Simulation summary

| compound | space group | system | theory | Bayesian error estimate σ for the adsorption energy of carbon (BEEF-vdW) [eV] |
|---|---|---|---|---|
| (210)-oriented orthorhombic LaRhCu surface | Pnma | slab: large | the study of adsorption in BEEF-vdW (on RPBE's structures) | 0.38 |